Simulation summary

1. YBiTeO6 (space group P-31c), electrons: HSE06 + SOC largest ratio of power factor to scattering time at 300 K with a thermopower of at least 100 μV/K in magnitude 14 ×10¹⁰ W/(m K² s)
2. Ba3GeO5 (space group P4/ncc): r2SCAN single-axis rms displacement u_rms (Ba, 0 K) 0.038 Å, single-axis rms displacement u_rms (Ge, 0 K) 0.037 Å, single-axis rms displacement u_rms (O, 0 K) 0.068 Å
3. Y₄C₇ (space group P2₁/c): HSE06 + SOC intrinsic σ/τ at 600 K 6.9e-05 ×10¹⁸ per Ω m s, intrinsic σ/τ at 900 K 0.0060 ×10¹⁸ per Ω m s
4. CsCl-type thallium monoiodide: r2SCAN+rVV10 single-axis rms displacement u_rms (Tl, 0 K) 0.052 Å, single-axis rms displacement u_rms (I, 0 K) 0.051 Å
5. Ti₂GeN (space group P6₃/mmc): r2SCAN high-energy cut-off of the phonon spectrum 72 meV
6. Cs₂Sn(IO₃)₆ (space group R3̄), 600 K: r2SCAN lattice contribution to the thermal conductivity parallel to a 0.72 W/(m·K), lattice thermal conductivity along [010] 0.72 W/(m·K), LTC along the c-axis 0.81 W/(m·K)
7. Fe₅Si₃O₁₂ (space group Cc): r2SCAN+U and HSE06 C11 265 GPa, C12 113 GPa, C13 111 GPa, C22 251 GPa, C23 128 GPa, C33 250 GPa
8. cubic antiperovskite Ca₃SiO: HSE06 + SOC thermopower S (undoped, T = 300 K) -28 uV/K, thermopower S (undoped, T = 600 K) 40 uV/K, thermopower S (undoped, T = 900 K) 56 uV/K